DFT results

compound; symmetry; case; theory; result
Zr8C4O3; C2/m; neutral Zr vacancy (next to 3 C and 2 O), 30-atom cell; r2SCAN; density of states within about 0.4 eV of the Fermi energy 0.291 states/eV per atom
Al2CuNi3Hf2; P3m1, #156; Fe replacing Ni (next to 3 Al, 1 Cu, 4 Hf and 3 Ni), with 16.7% iron; optB88-vdW; density of states within about 0.4 eV of the Fermi energy 0.610 states/eV per atom
AlCoSi; F-43m, #216; Ga replacing Co, site fraction 1/8; HSE06; density of states within about 0.4 eV of the Fermi energy 0.394 states/eV per atom
Sn2Fe; Fmmm, #69; Y replacing Sn (site 1 of 2), site fraction 1/24; PBEsol; "density of states within about 0.4 eV of the Fermi energy 0.583 states/eV per atom; spin polarization ratio near the Fermi energy -1.38 %; net magnetic moment of the simulation cell (spin only) 0.593 Bohr magnetons; maximum local spin moment 1.752 Bohr magnetons"